r²SCAN predicts that a neutral In vacancy in InIr2Sc (space group Fm-3m, No. 225) (32-atom cell) has a mean radial displacement of the defect's first coordination shell (positive outward) of -0.053 Å and a largest atomic shift in the host crystal of 0.053 Å.
LDA gives a Ti dopant on a Ta site (site 1 of 4) in MoNb2Ta5C8 (space group C2/m, No. 12) (1 in 10) an electronic DOS in a window of about ±0.4 eV centered on the Fermi energy of 0.339 states/eV per atom.
r²SCAN gives PbCs2Cl2At2 (100) (space group I4/mmm, No. 139) (8.5 Å film) an electron affinity of 2.61 eV.
r²SCAN gives Ag3CuY4Se8 (space group P3m1, No. 156) a hole effective mass mh* harmonically averaged over directions of 0.615 m0 and an excess enthalpy over a mechanical mixture of P3m1 YCuSe2 and P3m1 YAgSe2 of 7.397 meV/atom.
HSE12s gives an Al dopant on a Sn site (site 2 of 3) in Sn3SbBi3 (space group P-1, No. 2) (16.7% Al) an electronic DOS in a window of about ±0.4 eV centered on the Fermi energy of 0.439 states/eV per atom.
vdW-DF3-opt2 gives an In dopant on a Hf site in SnZr2HfSe8 (space group P-3m1, No. 164) (1 in 4) a substitutional energy of 3.69 eV.
r²SCAN gives RhCa2 (101) (space group I4/mcm, No. 140) (9.2 Å film) an electron work function of 2.87 eV.
GGA-PBEsol gives AlCoMnB2 (space group Amm2, No. 38) a bulk modulus of 233 GPa.